Simulation summary

Ta2O5 (Pmmn), +0.75% biaxial strain in the (001) plane
functional: vdW-DF
electron effective mass m*: 0.42 m_e

Na3AlCSe (Ima2), +2% biaxial strain in the (001) plane
functional: WC
electron effective mass m*: 0.16 m_e

GaBN2 (P3m1)
functional: LDA
electron effective mass m*: 0.56 m_e

α-Si3N4, +0.8% biaxial strain in the (10-10) plane
functional: RPBE
electron effective mass m*: 0.72 m_e
measured: Si3N4 (amorphous): electron mass 0.5 m_e (film, approximate value)

Ga2NBr (P-6m2)
functional: r2SCAN+rVV10
electron effective mass m*: 0.85 m_e

anti-Ruddlesden-Popper Sr4P2O (I4/mmm), +4.5% biaxial strain in the (001) plane, other dimensions held
functional: PBE+D3
remark: doubtful
electron effective mass m*: 0.17 m_e

Mg3MnO4 (Pm-3m)
functional: PBEsol
electron effective mass m*: 0.33 m_e

Sc2Cd3SnO8 (Cm), +1% uniaxial strain along [001]
functional: revTPSS
electron effective mass m*: 0.29 m_e